Simulation summary

Al1 F1 O4 Sr3 (I4/mcm), temperature: 300 / r²SCAN+rVV10 / lattice thermal conductivity along the c axis at 300 K (BTE, r2SCAN) 2.26 W/m-K